Calculated properties

1. Bi$_{3}$SbSTe$_{5}$ (No. 1): HSE06@PBE theoretical E$_{g}$^dir 0.605 eV
2. ordered Zr$_{0.75}$Hf$_{0.25}$O$_{2}$ (No. 38), +1.5% biaxial strain in the (001) plane, other dimensions held: DFT (PBEsol) average nearest-neighbour interatomic distance 2.083 Å, d$_{min}$(O–first shell) 2.073 Å, longest center-to-vertex distance in the O coordination polyhedron 2.091 Å
3. CdZn3O4 (Cm), -1% biaxial strain in the (100) plane: PBE+D3 electron effective mass m* 0.08 mₑ
4. GaBNP (No. 187), +2.4% uniaxial strain along [11-20]: PBE+D3(BJ) mean atomic volume 15 Å³ per atom